DFT results

Calculations on Co<sub>2</sub>C in Pnnm, no. 58 with v2-sregTM yield a density of states within about 0.2 eV of the Fermi level of 0.922 states/eV per atom.
With GGA-PBEsol, we obtain for Au<sub>2</sub>InPd<sub>7</sub>Sn<sub>2</sub> in Cm, no. 8 (P = 20 GPa) a volume of 15 Å³/atom.